First-principles data

crystal, symmetry, case, theory, remark, maximum atom-resolved spin moment [μB]
SrCuCl4, I4/mcm, -, r2SCAN meta-GGA, not the ground state, 0.575
Nd2AuZnSi2 (neodymium gold zinc silicide), P-6m2, pressure: 2 GPa, HSE06 hybrid DFT, "doubtful: the run may have ended in a false, metastable or unconverged electronic or spin state", 3.538
CoB2O4, C2/c, -, HISS, not the ground state, 2.725
La2CrMoO8 (lanthanum chromium molybdenum oxide), C2, -, HSE06 hybrid DFT, doubtful, 1.666
Cd2MnCl6, P-31m, -, optB86b-vdW, -, 4.434
RbOsF6, R-3m, on the lattice of CsOsF6, HSE12, -, 1.753
CuCl3 (copper chloride), C2/m, "ε_[001] = -2.4%, uniaxial", EV93, -, 0.724
SrMnF6, R-3m, -, HSE06 hybrid DFT, -, 2.650
CuC4N2H4Cl2, C2/m, pressure: 6 GPa, r2SCANh, -, 0.654
SrInFeF6 (strontium indium iron fluoride), P3m1, -, HSE06 hybrid DFT, -, 4.241
MnSe (manganese selenide), R-3m, -, WC, -, 3.980
PbMn2O6 (lead manganese oxide), P-31m, -, HSE12s, not the ground state, 2.784